DFT results

compound, system, theory, remark, result
the reaction (CH3)3CNH2* + O* → CH3C(CH2)(CH3)NH2* + OH* on Ru(0001), -, r²SCAN+rVV10//rev-vdW-DF2, not checked against measurements, ΔrE for separately adsorbed species 0.39 eV
*SiI3CH2CHCH2 → *SiI2CH2CHCH2 + *I on the Ni/Si-terminated NiSi(111) facet, -, r²SCAN+rVV10//rev-vdW-DF2, not checked against measurements, ΔrE for separately adsorbed species -1.98 eV
splitting of chemisorbed NH2 into adsorbed NH and a hydrogen adatom on Si-terminated NiSi2(111), -, optB88-vdW//rev-vdW-DF2, not checked against measurements, ΔrE for separately adsorbed species 0.80 eV
hydrogenated amorphous SiCN with 39 atomic percent hydrogen (simulated as Si36N22C28H54), "reaction Si-H + H2O → Si-OH + H2 of one molecule with one Si-H bond, Si–H 1.49 Å, one bond taken as typical, target Si bearing 1 H, 1 N and 2 C, outgoing H linked to 1 Si", rev-vdW-DF2 on r²SCAN+rVV10 geometries, the same calculation in r2SCAN+rVV10 missed its lab check on reaction energies; the glass is a bond-switching model, "reaction energy (relative to the gas-phase molecule and pristine glass, by-product in the gas phase, negative if exothermic) -0.88 eV"
reaction iPr-amd* → CH3CH(CH2)NC(CH3)NCH(CH3)CH3* + H* on Al/Ni-terminated NiAl(110), "iPr-amd: N,N'-diisopropylacetamidinate", RPBE//rev-vdW-DF2, not checked against measurements, ΔrE for separately adsorbed species 0.64 eV
"H-transfer step from adsorbed Mo(OH)Cl4 to the Mo(321) surface, Mo(OH)Cl4* → MoOCl4* + H*", -, rev-vdW-DF2, this method puts whole depositions too far uphill, ΔrE for separately adsorbed species -1.03 eV
*Al(CH3)Cl2 → *Al(CH3)Cl + *Cl on the Al/Co-terminated CoAl(110) facet, -, rev-vdW-DF2, this method puts whole depositions too far uphill, ΔrE for separately adsorbed species -0.42 eV
surface reaction CH2CHCH_ads → C2H2_ads + CH2_ads over Cu(111), -, r²SCAN+rVV10//rev-vdW-DF2, not checked against measurements, ΔrE for separately adsorbed species 0.86 eV